Computed values

| formula | symmetry | functional | mean distance between the antimony site and the 7 closest atoms [angstrom] |
|---|---|---|---|
| Mn2AlSb | P21 | DFT (PBE) | 2.665 |